crystal & case & method & transition-state Bader charge of the reacting C atom [e] \\
\hline
pristine W(110) & reaction C2H5S2* → C2H5S* + S* at a full inhibitor layer of 1,2-ethanedithiol (bound by ethanedithiol → C2H5S2* + ½ H2; 3.4 per nm²), 1.48 nm² supercell & r2SCAN+rVV10 & -0.17 \\